Relaxed structures from a DFT study of an ordered alloy with Sc on 1 of 8 Al sites in AlN (P63mc); wurtzite structure, neutral Al7ScN8 cell of symmetry P3m1, in shear on (10-10) along [-12-10]

They can include metastable forms, forms that only their symmetry keeps from distorting, and reference structures, such as a clean host or a free molecule. Many lattices were held, and may come from another functional.

The crystal with its guest (Al7ScN8), relaxed in r2SCAN with the lattice free:
{"group": "P3m1", "cell": {"a": 6.323, "c": 5.008}, "sites": [["Al", "1b", "1/3", "2/3", 0.5046], ["Al", "3d", 0.3398, 0.1699, 0.501], ["Al", "3d", 0.5007, 0.0014, 0.0037], ["N", "1a", 0, 0, 0.586], ["N", "1b", "1/3", "2/3", 0.1212], ["N", "3d", 0.0013, 0.5007, 0.623], ["N", "3d", 0.3555, 0.1778, 0.1258], ["Sc", "1a", 0, 0, 0.0114]]}
